Simulation summary

At the LAK level, Se at the Te position (site 3 of 3) in monoclinic Au2PTe3I2 in Pm (ε_biaxial = -1%, strain plane (001) in the ordered-cell basis, Se doping level 16.7%) (remark: doubtful) shows a near-Fermi-level density of states (DOS, window half-width ≈ 0.4 eV) of 0.351 states/eV per atom.